crystal  space group  functional  remark  energy of mixing from LaNi4Ge and YNi4Ge in the Cmmm structure [meV/atom]
LaYNi8Ge2 (lanthanum yttrium nickel germanide)  Immm  LDA  doubtful: it includes the strain energy of another functional's geometry  1.587